amorphous Ge6Se57Te37; r²SCAN+rVV10 (remark: a learned potential made the glass; this method failed its lab check; its conductivities tend to be low); thermal conductivity (Allen-Feldman, 600 K) 0.139 W m⁻¹ K⁻¹
amorphous In-Hf-Ga-O (cation ratio In:Hf:Ga = 75:20:5); r²SCAN+rVV10 (remark: a learned potential made the glass; this method failed its lab check; its conductivities tend to be low); thermal conductivity (Allen-Feldman, 600 K) 0.920 W m⁻¹ K⁻¹
amorphous Si53Mg31Sr16 oxide; r²SCAN+rVV10 (remark: a learned potential made the glass; this method failed its lab check; its conductivities tend to be low); thermal conductivity (Allen-Feldman, 100 K) 0.423 W m⁻¹ K⁻¹; thermal conductivity (Allen-Feldman, 150 K) 0.588 W m⁻¹ K⁻¹; thermal conductivity (Allen-Feldman, 200 K) 0.699 W m⁻¹ K⁻¹; thermal conductivity (Allen-Feldman, 250 K) 0.776 W m⁻¹ K⁻¹; thermal conductivity (Allen-Feldman, 400 K) 0.907 W m⁻¹ K⁻¹; thermal conductivity (Allen-Feldman, 500 K) 0.951 W m⁻¹ K⁻¹
amorphous Al-Te-O (cation ratio Al:Te = 42:58); r²SCAN+rVV10 (remark: a learned potential made the glass; this method failed its lab check; its conductivities tend to be low); thermal conductivity (Allen-Feldman, 600 K) 0.672 W m⁻¹ K⁻¹
amorphous Te₂₂.₂O₆₆.₇Li₂.₈Nb₈.₃; r²SCAN+rVV10 (remark: a learned potential made the glass; this method failed its lab check; its conductivities tend to be low); thermal conductivity (Allen-Feldman, 600 K) 0.639 W m⁻¹ K⁻¹
amorphous germanium-arsenic-selenium (31 at.% Ge, 19 at.% As and 50 at.% Se); r²SCAN+rVV10 (remark: a learned potential made the glass; this method failed its lab check; its conductivities tend to be low); thermal conductivity (Allen-Feldman, 100 K) 0.153 W m⁻¹ K⁻¹; thermal conductivity (Allen-Feldman, 150 K) 0.164 W m⁻¹ K⁻¹; thermal conductivity (Allen-Feldman, 200 K) 0.168 W m⁻¹ K⁻¹; thermal conductivity (Allen-Feldman, 250 K) 0.171 W m⁻¹ K⁻¹; thermal conductivity (Allen-Feldman, 400 K) 0.174 W m⁻¹ K⁻¹; thermal conductivity (Allen-Feldman, 500 K) 0.174 W m⁻¹ K⁻¹
amorphous (Al₀.₆₅La₀.₃₅)₂O₃; r²SCAN+rVV10 (remark: a learned potential made the glass; this method failed its lab check; its conductivities tend to be low); thermal conductivity (Allen-Feldman, 100 K) 0.417 W m⁻¹ K⁻¹; thermal conductivity (Allen-Feldman, 150 K) 0.605 W m⁻¹ K⁻¹; thermal conductivity (Allen-Feldman, 200 K) 0.744 W m⁻¹ K⁻¹; thermal conductivity (Allen-Feldman, 250 K) 0.844 W m⁻¹ K⁻¹; thermal conductivity (Allen-Feldman, 400 K) 1.01 W m⁻¹ K⁻¹; thermal conductivity (Allen-Feldman, 500 K) 1.06 W m⁻¹ K⁻¹
amorphous Sn51Zn22W20Ga7 oxide; r²SCAN+rVV10 (remark: a learned potential made the glass; this method failed its lab check; its conductivities tend to be low); thermal conductivity (Allen-Feldman, 600 K) 0.795 W m⁻¹ K⁻¹